Computed values

orthorhombic FeMnPd2 (Pmmm), with the lattice vectors of MnFeNi2
functional: GGA-PBE
calculated energy band gap: 0.00 eV

tetragonal B2SiTi5 (I4/mcm)
functional: GGA-PBEsol
D(E) averaged from about 0.4 eV below to about 0.4 eV above EF: 1.247 states/eV per atom